{"compound": "Bi₄MgTe₇", "space_group": "No. 164", "method": "r2SCAN+rVV10", "average on-site IFC (Bi) [N/m]": 76, "average on-site IFC (Mg) [N/m]": 42, "average on-site IFC (Te) [N/m]": 69}
{"compound": "BiGeTe3", "space_group": "P-31m", "method": "r2SCAN+rVV10", "average on-site IFC (Bi) [N/m]": 73, "average on-site IFC (Ge) [N/m]": 175, "average on-site IFC (Te) [N/m]": 82}
{"compound": "TiTc", "space_group": "Pm-3m", "method": "r2SCAN", "average on-site IFC (Ti) [N/m]": 165, "average on-site IFC (Tc) [N/m]": 186}
{"compound": "MgGa₂TeO₆", "space_group": "No. 15", "method": "r2SCAN", "average on-site IFC (Mg) [N/m]": 153, "average on-site IFC (Ga) [N/m]": 360, "average on-site IFC (Te) [N/m]": 363, "average on-site IFC (O) [N/m]": 230}
{"compound": "Heusler Ni₂TaAl", "method": "r2SCAN", "average on-site IFC (Ni) [N/m]": 70, "average on-site IFC (Ta) [N/m]": 217, "average on-site IFC (Al) [N/m]": 147}
{"compound": "SrCaO2", "space_group": "I41/amd", "method": "r2SCAN", "average on-site IFC (Sr) [N/m]": 146, "average on-site IFC (Ca) [N/m]": 122, "average on-site IFC (O) [N/m]": 103}
{"compound": "RbBF4", "space_group": "Pnma", "method": "r2SCAN", "average on-site IFC (Rb) [N/m]": 38, "average on-site IFC (B) [N/m]": 600, "average on-site IFC (F) [N/m]": 217}
{"compound": "ZnAlAsSe", "space_group": "No. 160", "method": "r2SCAN", "average on-site IFC (Zn) [N/m]": 96, "average on-site IFC (Al) [N/m]": 165, "average on-site IFC (As) [N/m]": 181, "average on-site IFC (Se) [N/m]": 137}
{"compound": "RbDyZnTe₃", "space_group": "No. 63", "method": "r2SCAN+rVV10", "average on-site IFC (Rb) [N/m]": 25, "average on-site IFC (Dy) [N/m]": 98, "average on-site IFC (Zn) [N/m]": 74, "average on-site IFC (Te) [N/m]": 87}
{"compound": "SmMnSbO", "space_group": "No. 129", "method": "r2SCAN", "average on-site IFC (Sm) [N/m]": 166, "average on-site IFC (Mn) [N/m]": 100, "average on-site IFC (Sb) [N/m]": 117, "average on-site IFC (O) [N/m]": 148}
{"compound": "NbSb₃O₈", "space_group": "No. 7", "method": "r2SCAN", "average on-site IFC (Nb) [N/m]": 455, "average on-site IFC (Sb) [N/m]": 345, "average on-site IFC (O) [N/m]": 213}
{"compound": "h-LiMnBO₃", "method": "r2SCAN+U", "average on-site IFC (Li) [N/m]": 80, "average on-site IFC (Mn) [N/m]": 153, "average on-site IFC (B) [N/m]": 613, "average on-site IFC (O) [N/m]": 310}
{"compound": "KCaVO₄", "space_group": "No. 63", "method": "r2SCAN", "average on-site IFC (K) [N/m]": 65, "average on-site IFC (Ca) [N/m]": 105, "average on-site IFC (V) [N/m]": 818, "average on-site IFC (O) [N/m]": 226}
{"compound": "CaHfO₃", "space_group": "No. 148", "method": "r2SCAN", "average on-site IFC (Ca) [N/m]": 140, "average on-site IFC (Hf) [N/m]": 402, "average on-site IFC (O) [N/m]": 194}
{"compound": "Hf6Pd7Al16", "space_group": "Fm-3m", "method": "r2SCAN", "average on-site IFC (Hf) [N/m]": 155, "average on-site IFC (Pd) [N/m]": 147, "average on-site IFC (Al) [N/m]": 138}
{"compound": "SrSnOTe", "space_group": "No. 62", "method": "r2SCAN+rVV10", "average on-site IFC (Sr) [N/m]": 91, "average on-site IFC (Sn) [N/m]": 131, "average on-site IFC (O) [N/m]": 142, "average on-site IFC (Te) [N/m]": 64}